DFT results

Ti adatom on free-standing 1H-WSe2 monolayer with a WSe_3 vacancy cut from the upper face, one W removed with three of its Se neighbours, saddle-point geometry for through-sheet diffusion by r2SCAN+rVV10 => atom height above the monolayer mid-plane -0.20 Å, Bader partial charge of titanium 1.39 e, μ_Ti (Hirshfeld) 0.37 Bohr magnetons, total spin moment of the cell 2 Bohr magnetons, nearest-neighbour Ti–Se distance 2.44 Å, nearest-neighbour Ti–W distance 3.08 Å
single Fe atom on suspended single-layer 1T-TiS2 with one V_S in the top face, saddle-point geometry for through-sheet diffusion by r2SCAN+rVV10 => atom height above the monolayer mid-plane -0.64 Å, Bader partial charge of iron 0.69 e, μ_Fe (Hirshfeld) 2.86 Bohr magnetons, total spin moment of the cell 0 Bohr magnetons, nearest-neighbour Fe–S distance 2.14 Å, nearest-neighbour Fe–Ti distance 2.54 Å
In adatom on free-standing h-BN monolayer with one 90°-rotated bond (Stone-Wales defect), initial adsorption site, atom arriving from below by r2SCAN+rVV10 (remark: this method missed its lab check; the atom heals the defect) => atom height above the monolayer mid-plane -3.00 Å
In adatom on a free-standing 1H-WSe2 monolayer with a nearest-neighbour Se divacancy in the top layer, initial adsorption site, atom arriving from below by r2SCAN+rVV10 (remark: this method missed its lab check) => atom height above the monolayer mid-plane -3.91 Å
Ag adatom on a free-standing h-BN monolayer with a 21.8° 5-7 grain boundary with B-B bonds, in its adsorbed configuration, reached from the upper face by r2SCAN+rVV10 (remark: this method missed its lab check) => atom height above the monolayer mid-plane 2.43 Å
single Co atom on suspended single-layer 1T-PtSe2 with one V_Se in the top face, in its adsorbed configuration, reached from the upper face by r2SCAN+rVV10 (remark: this method missed its lab check) => atom height above the monolayer mid-plane 1.15 Å
one Ag atom on free-standing monolayer 1H-WSe2 with a vacancy of one W and three of its Se neighbours (cut from the upper face), where it lands from below by r2SCAN+rVV10 (remark: this method missed its lab check) => atom height above the monolayer mid-plane -2.10 Å
Bi/GaS monolayer with one upper-face S monovacancy (one Bi atom, no substrate), initial adsorption site, atom arriving from below by r2SCAN+rVV10 (remark: this method missed its lab check) => atom height above the monolayer mid-plane -5.51 Å
single Cs atom on unsupported 1H-phase MoS2 monolayer with one substitutional O at an upper-face S site, initial adsorption site, atom arriving from below by r2SCAN+rVV10 (remark: this method missed its lab check) => atom height above the monolayer mid-plane -4.42 Å
single Sc atom on freestanding monolayer 1H-WSe2 with a V_W defect, at the global minimum of the potential energy surface by r2SCAN+rVV10 => atom height above the monolayer mid-plane 0.00 Å, Bader partial charge of scandium 1.63 e, nearest-neighbour Sc–Se distance 2.63 Å, nearest-neighbour Sc–W distance 3.39 Å
W adatom on a free-standing 1H-WS2 monolayer with a nearest-neighbour S divacancy in the top layer, saddle-point geometry for through-sheet diffusion by r2SCAN+rVV10 => atom height above the monolayer mid-plane 0.39 Å, Bader partial charge of tungsten 0.87 e, μ_W (Hirshfeld) 0.06 Bohr magnetons, total spin moment of the cell 0 Bohr magnetons, nearest-neighbour W–S distance 2.38 Å, nearest-neighbor W-W distance 2.43 Å
single Zr atom on freestanding 1H-NbS2 monolayer with one S vacancy in the top S layer, initial adsorption site, atom arriving from below by rev-vdW-DF2 (remark: the same calculation in r2SCAN+rVV10 missed its lab check) => atom height above the monolayer mid-plane -2.53 Å
lone Fe adatom on a suspended 1T-PtSe2 sheet, one layer thick, with a single Pt vacancy, in its adsorbed configuration, reached from the upper face by r2SCAN+rVV10 (remark: this method missed its lab check; the atom pulls one of the sheet's from its place) => atom height above the monolayer mid-plane 0.13 Å
single Ni atom on suspended single-layer 1T-TiS2 with one V_S in the top face, initial adsorption site, atom arriving from below by r2SCAN+rVV10 (remark: this method missed its lab check) => atom height above the monolayer mid-plane -1.39 Å
single Zn atom on suspended single-layer 1T-SnS2 with one V_S in the top face, at the global minimum of the potential energy surface by r2SCAN+rVV10 (remark: a lower state that displaces an atom of the sheet isn't counted) => atom height above the monolayer mid-plane -1.09 Å, Bader partial charge of zinc 0.94 e, μ_Zn (Hirshfeld) 0.00 Bohr magnetons, total spin moment of the cell 0 Bohr magnetons, nearest-neighbour Zn–S distance 2.25 Å
one Ga atom on free-standing monolayer 1T-HfS2 with one S vacancy in the upper face, where it lands from below by r2SCAN+rVV10 (remark: this method missed its lab check) => atom height above the monolayer mid-plane -3.16 Å
Ag adatom on free-standing 1H-WS2 monolayer with a WS_3 vacancy cut from the upper face, one W removed with three of its S neighbours, saddle-point geometry for through-sheet diffusion by r2SCAN+rVV10 => atom height above the monolayer mid-plane -1.25 Å, Bader partial charge of silver 0.21 e, μ_Ag (Hirshfeld) 0.05 Bohr magnetons, total spin moment of the cell 1 Bohr magnetons, nearest-neighbour Ag–S distance 2.44 Å, nearest-neighbour Ag–W distance 2.75 Å
one K atom on free-standing monolayer 1H-TaS2 with O in place of one S of the upper face, where it lands from above by rev-vdW-DF2 (remark: the same calculation in r2SCAN+rVV10 missed its lab check) => atom height above the monolayer mid-plane 3.52 Å
single Mn atom on unsupported 1H-phase MoTe2 monolayer with one substitutional O at an upper-face Te site, saddle-point geometry for through-sheet diffusion by r2SCAN+rVV10 => atom height above the monolayer mid-plane -1.95 Å, Bader partial charge of manganese 0.64 e, μ_Mn (Hirshfeld) 3.72 Bohr magnetons, total spin moment of the cell 3 Bohr magnetons, nearest-neighbour Mn–Mo distance 2.44 Å, nearest-neighbour Mn–Te distance 2.45 Å
Fe adatom on a free-standing h-BN monolayer with a 21.8° 5-7 grain boundary with B-B bonds, in its adsorbed configuration, reached from the upper face by r2SCAN+rVV10 (remark: this method missed its lab check) => atom height above the monolayer mid-plane 1.83 Å
single Ti atom on suspended single-layer 1T-ZrS2 with one V_S in the top face, in its adsorbed configuration, reached from the upper face by r2SCAN+rVV10 (remark: this method missed its lab check) => atom height above the monolayer mid-plane 2.20 Å
Ir adatom on a free-standing h-BN monolayer with a 21.8° 5-7 grain boundary with B-B bonds, saddle-point geometry for through-sheet diffusion by r2SCAN+rVV10 => atom height above the monolayer mid-plane 0.60 Å, Bader partial charge of iridium -0.31 e, μ_Ir (Hirshfeld) 0.61 Bohr magnetons, total spin moment of the cell 1 Bohr magnetons, nearest-neighbour Ir–N distance 1.91 Å, nearest-neighbour Ir–B distance 1.99 Å
single Na atom on suspended single-layer 1T-PtSe2 with one V_Se in the top face, in its adsorbed configuration, reached from the upper face by r2SCAN+rVV10 (remark: this method missed its lab check) => atom height above the monolayer mid-plane 2.19 Å
one Na atom on free-standing monolayer h-BN with a 21.8° tilt boundary of pentagons and heptagons, with N-N bonds, at the transition state for passing through by r2SCAN+rVV10 => atom height above the monolayer mid-plane 0.01 Å, Bader partial charge of sodium 0.82 e, μ_Na (Hirshfeld) 0.04 Bohr magnetons, total spin moment of the cell 1 Bohr magnetons, nearest-neighbour Na–N distance 1.96 Å, nearest-neighbour Na–B distance 2.12 Å
Au adatom on a free-standing 1H-WS2 monolayer with a nearest-neighbour S divacancy in the top layer, in its adsorbed configuration, reached from the upper face by r2SCAN+rVV10 (remark: this method missed its lab check) => atom height above the monolayer mid-plane 1.93 Å
single In atom on suspended single-layer 1T-ZrS2 with one V_S in the top face, in its adsorbed configuration, reached from the upper face by r2SCAN+rVV10 (remark: this method missed its lab check) => atom height above the monolayer mid-plane 2.75 Å
single Mo atom on freestanding 1H-NbS2 monolayer with one S vacancy in the top S layer, in its adsorbed configuration, reached from the upper face by rev-vdW-DF2 (remark: the same calculation in r2SCAN+rVV10 missed its lab check) => atom height above the monolayer mid-plane 1.87 Å
one V atom on free-standing monolayer 1H-MoS2 with a vacancy of one Mo and three of its S neighbours (cut from the upper face), at the transition state for passing through by r2SCAN+rVV10 (remark: the top is a crossing of two electronic states) => atom height above the monolayer mid-plane 0.05 Å, Bader partial charge of vanadium 1.18 e, μ_V (Hirshfeld) 1.04 Bohr magnetons, total spin moment of the cell 1 Bohr magnetons, nearest-neighbour V–S distance 2.25 Å, nearest-neighbour V–Mo distance 2.69 Å
one Ni atom on free-standing monolayer 1H-WSe2 with one Se vacancy in the upper face, where it lands from above by r2SCAN+rVV10 (remark: this method missed its lab check) => atom height above the monolayer mid-plane 1.64 Å
In/InSe monolayer with one upper-face Se monovacancy (one In atom, no substrate), saddle-point geometry for through-sheet diffusion by r2SCAN+rVV10 => atom height above the monolayer mid-plane -0.87 Å, Bader partial charge of indium 0.41 e, μ_In (Hirshfeld) 0.10 Bohr magnetons, total spin moment of the cell 1 Bohr magnetons, nearest-neighbour In–Se distance 2.66 Å, nearest-neighbor In-In distance 2.87 Å
Ni/InSe monolayer with one upper-face Se monovacancy (one Ni atom, no substrate), initial adsorption site, atom arriving from below by r2SCAN+rVV10 (remark: this method missed its lab check) => atom height above the monolayer mid-plane -2.40 Å
one Cr atom on free-standing monolayer 1H-MoSe2 with a vacancy of one Mo and three of its Se neighbours (cut from the upper face), where it lands from below by r2SCAN+rVV10 (remark: this method missed its lab check) => atom height above the monolayer mid-plane -0.38 Å